First-principles data

a-In$_{22.7}$Zn$_{10.3}$Sn$_{4.4}$W$_{2.4}$O$_{60.2}$ was studied in r²SCAN (remark: a learned potential made the glass), where its ε$_s$ equals 15.8. a-Sn$_{27.6}$In$_{5.2}$Ga$_{1.7}$O$_{65.5}$ was studied in r²SCAN (remark: a learned potential made the glass), where its ε$_s$ equals 15.4. a-Si$_{24.6}$B$_{5.3}$Y$_{5.3}$O$_{64.9}$ was studied in r²SCAN (remark: a learned potential made the glass), where its ε$_s$ equals 5.36. Within r²SCAN, a-Ga$_{13.9}$Sn$_{12.4}$In$_{11.3}$O$_{62.5}$ (remark: a learned potential made the glass) is found to have an ε$_s$ of 13.7. a-Sn$_{16.1}$In$_{14.2}$Zn$_{8.1}$O$_{61.6}$ was studied in r²SCAN (remark: a learned potential made the glass), where its ε$_s$ equals 16.4. amorphous Si37Ge10Te53 was studied in r²SCAN (remark: a learned potential made the glass), where its ε$_s$ equals 12.0. Within r²SCAN, a-Ti$_{18.5}$Hf$_{8.4}$Ta$_{5.5}$O$_{67.6}$ (remark: a learned potential made the glass) is found to have an ε$_s$ of 25.4. amorphous Y88Al12 oxynitride with 48% N was studied in r²SCAN (remark: a learned potential made the glass), where its ε$_s$ equals 20.1. a-GeSe (atomic ratio Ge:Se = 49:51) was studied in r²SCAN (remark: a learned potential made the glass), where its ε$_s$ equals 20.3. Within r²SCAN, a-SiAsSbSe (atomic ratio Si:As:Sb:Se = 9:21:40:30) (remark: a learned potential made the glass) is found to have an ε$_s$ of 21.7. a-Si$_{18.8}$Al$_{17.4}$O$_{63.8}$ was studied in r²SCAN (remark: a learned potential made the glass), where its ε$_s$ equals 5.67. a-Ga$_{17.9}$Sn$_{11.5}$Zn$_{10.3}$O$_{60.2}$ was studied in r²SCAN (remark: a learned potential made the glass), where its ε$_s$ equals 13.4. a-In$_{15.3}$Sn$_{13.4}$Ga$_{8.6}$O$_{62.7}$ was studied in r²SCAN (remark: a learned potential made the glass), where its ε$_s$ equals 14.8. a-GeSiS (atomic ratio Ge:Si:S = 30:38:32) was studied in r²SCAN (remark: a learned potential made the glass), where its ε$_s$ equals 12.8. Within r²SCAN, a-In$_{18}$Zn$_{16.3}$Sn$_{7.5}$O$_{58.2}$ (remark: a learned potential made the glass) is found to have an ε$_s$ of 14.5. a-AsSeS (atomic ratio As:Se:S = 22:57:21) was studied in r²SCAN (remark: a learned potential made the glass), where its ε$_s$ equals 8.74.